First-principles data

Crystal; Symmetry; Case; Theory; Remark; E_surf [J/m2]
(1 0 0)-oriented TaNbSn surface; I4mm; 3.5 Å thick film; DFT (PBEsol); -; 2.18
(0 1 0)-oriented NbPtGe surface; P2₁/m; 7.8 Å thick film; MACE-MPA-0 (machine-learned potential); -; 1.69
MgHg3S3Se; R3m; (11-20) surface, 6.3 Å film; PET-MAD-S 1.6 (machine-learned potential); -; 0.35
(0 1 0)-oriented NbW₃Mo₂ surface; Imma; 9.5 Å thick film; hybrid DFT (HSE06); doubtful: it includes the strain energy of another functional's geometry; 4.10
(0 0 1)-oriented BaSnF₆ surface; Fm-3m; 4.5 Å thick film; DFT (LDA); doubtful: it includes the strain energy of another functional's geometry; 0.31
(1 0 0)-oriented MgGaNO surface; Pca2₁; 5.6 Å thick film; MACE-MPA-0+D3(BJ) (machine-learned potential); -; 1.67
(1 0 0)-oriented MgTi₂Pt₂ surface; P4/mbm; 11.3 Å thick film; EAM (force field); -; 1.39
(1 0 0)-oriented Zr₄Ag₃ surface; I4/mmm; 5.0 Å thick film; hybrid DFT (HSE06); doubtful: it includes the strain energy of another functional's geometry; 1.74
La3Ni3Ge2; Cmcm; (010) surface, 10.3 Å film; r2SCAN+rVV10; -; 1.03
(11-20)-oriented LaPtPdIn surface; R3m; 6.9 Å thick film; DFT (r2SCAN); -; 1.10
(0 1 0)-oriented Sc₂Te₃ surface; Immm; 17.3 Å thick film; HISS; doubtful: it includes the strain energy of another functional's geometry; 0.28
(1 1 1)-oriented Cs₂WBr₆ surface; Fm-3m; 18.3 Å thick film; DFT (r2SCAN); -; 0.09
(11-20)-oriented Zr₂TaC₂N surface; P3m1; 9.7 Å thick film; DFT (r2SCAN); -; 3.07
(1 1 0)-oriented Cu₂CdSiS₂Se₂ surface; Fmm2; 11.1 Å thick film; HISS; doubtful: it includes the strain energy of another functional's geometry; 0.69
(11-20)-oriented HfZr₃Sb₂P₂ surface; P3m1; 9.5 Å thick film; PET-OMat-S (machine-learned potential); -; 1.45
(1 0 0)-oriented Ba₂IrO₃ surface; Immm; 7.7 Å thick film; SevenNet-0 (machine-learned potential); -; 0.57
PdCu3; P63/mmc; (10-10) surface, 9.0 Å film; r2SCAN+D3(BJ); -; 2.13
(11-20)-oriented AuCu₃Sn₂Bi₂ surface; P3m1; 6.4 Å thick film; DFT (r2SCAN); -; 0.70
(1 1 0)-oriented pyrite-type RhO₂ surface; -; 5.1 Å thick film; MACE-MPA-0 (machine-learned potential); -; 1.21
(1 1 1)-oriented Sc₂Ir₆B surface; Fm-3m; 4.6 Å thick film; hybrid DFT (HSE06); doubtful: it includes the strain energy of another functional's geometry; 2.58
(1 1 0)-oriented Co₄ZnGa₃ surface; P4/mmm; 4.0 Å thick film; hybrid DFT (HSE06); doubtful: it includes the strain energy of another functional's geometry; 0.63
(10-11)-oriented CaMg₃ surface; P6₃/mmc; 15.7 Å thick film; HISS; doubtful: it includes the strain energy of another functional's geometry; 0.66
(1 0 0)-oriented NbFeGe surface; Pnma; 12.5 Å thick film; DFT (r2SCAN); -; 2.65
Pd3S2; R32; (10-11) surface, 17.5 Å film; hybrid DFT (HSE06); doubtful: it includes the strain energy of another functional's geometry; 0.47
(1 1 0)-oriented Pd₈Te surface; I4/mmm; 11.7 Å thick film; rVV10; doubtful: it includes the strain energy of another functional's geometry; 1.77
(11-20)-oriented ScSb surface; P6₃/mmc; 8.2 Å thick film; DFT (r2SCAN); -; 1.02
(1 1 0)-oriented Y₂PdAg surface; P4/mmm; 14.9 Å thick film; HISS; doubtful: it includes the strain energy of another functional's geometry; 1.02
(1 0 0)-oriented Mg₂CdZn₂Te₅ surface; I-4m2; 8.9 Å thick film; r2SCAN+D3(BJ)-ATM+SOC; doubtful: it includes the strain energy of another functional's geometry; 0.40
BaMg2AuAg; I4mm; (100) surface, 4.5 Å film; hybrid DFT (HSE06); doubtful: it includes the strain energy of another functional's geometry; 0.65
(10-11)-oriented Ru surface; -; 4.1 Å thick film; DFT (PBEsol); -; 3.17
(0 0 1)-oriented YbNi₄As₂ surface; P4₂/mnm; 9.2 Å thick film; MS1; doubtful: it includes the strain energy of another functional's geometry; 1.64
(1 0 1)-oriented tetragonal U₃Si surface; -; 7.3 Å thick film; DFT (PBEsol); -; 2.01